With r²SCAN, we obtain for an aluminum interstitial defect in B-ditantalum pentoxide (space group C2/c, #15) a distance from the Al atom to its nearest neighbour, O (charge +3) of 1.83 Å and a distance from the Al atom to its nearest neighbour, O (charge +2) of 1.83 Å.